## GeSi6C6Sn [Cm], neutral C vacancy (site 4 of 6), cell size N_atoms = 28
r²SCAN results
density of states within about 0.4 eV of the Fermi energy: 0.104 states/eV per atom

## Zr10Mo10B2C13 [P-1], near configuration
PET-OMat-S (machine-learned potential) results
remark: doubtful: the cells may differ in a second way, such as a distortion that only some of them made, so their differences needn't come from the stated change
pair binding energy (negative = bound): 0.022 eV

## Ta3W2 [I4/mmm], neutral Ta vacancy (8-fold site), cell size N_atoms = 25
r²SCAN results
density of states within about 0.4 eV of the Fermi energy: 0.928 states/eV per atom

## Fe5Pt4Ni(110) [Pmmm], 8.6 Å thick
r²SCAN results
remark: doubtful: it includes the strain energy of another functional's geometry
surface formation energy: 1.9 J/m^2

## Mg6Rh2Pd [P-3m1], substitutional Sn on the Mg site (next to 3 Mg, 1 Pd and 3 Rh), 1 out of 24
r2SCAN+D3(BJ) results
density of states within about 0.4 eV of the Fermi energy: 0.324 states/eV per atom

## HfZrCN [P3m1], substitutional Ta on the Hf site (next to 6 C), 1 out of 8
r²SCAN results
unit-cell edge length a: 3.206 Å
unit-cell parameter c: 10.97 Å
average distance from the impurity site to the 6 nearest atoms: 2.269 Å
relative change in volume per atom: -0.903 %

## Ba12Sr10CaMg [C2/m]
r²SCAN results
average volume per atom: 59 Å^3/atom

## TiVRu4Ni2 [Cmmm]
PBEsol results
density of states within about 0.4 eV of the Fermi energy: 0.891 states/eV per atom
VRu2Ni–TiRu2Ni mixing energy (P4/mmm endmembers as reference): -3.371 meV/atom

## RuRhAlSi [F-43m], (110) surface, 10.4 Å film
HSE12s results
calculated bandgap energy: 0.0 eV

## AuAgIn(110) [I4mm], 10.1 Å thick
HSE06 results
remark: doubtful
workfunction: 4.4 eV

## BaCaCuAl [R3m], substitutional Zn on the Al site, 1 out of 7
r²SCAN results
substitutional energy: 0.1 eV

## Na2CdTiO4 [I-4]
MS-PBEl results
reciprocal of the direction-averaged inverse hole effective mass: 3.053 m_0

## ZrTa5Nb4(101) [P4/mmm], 9.7 Å thick
r²SCAN results
density of states within about 0.2 eV of the Fermi energy: 1.024 states/eV per atom

## La3Ir2 [R-3], substitutional Y on the La site (14-fold site), 1 out of 18
rev-vdW-DF2 results
remark: doubtful: it includes the strain energy of another functional's geometry
substitutional energy: -0.5 eV

## SrAl2S4 [Cccm], neutral Sr vacancy, 28-atom cell, from the pure elements
SOGGA results
remark: doubtful: it includes the strain energy of another functional's geometry
E_f: 7.9 eV

## Co3Al4(0001) [R-3m], 6.4 Å thick
HSE06 results
calculated bandgap energy: 0.0 eV